Compound; Space group; Case; Method; Index of refraction n(λ → ∞) at the independent-particle level; Static birefringence Δn (IPA)
Be2PoTe; P3m1; gap: HSE06, wavelength: 589, thickness: 500; r2SCAN+rVV10 with independent particles and HSE06's gap, at long wavelengths; 2.73; 0.032
Cu5In2Al3O10; P-1; gap: HSE06, wavelength: 589, thickness: 500; r2SCAN with independent particles and HSE06's gap, at long wavelengths; 2.12; 0.229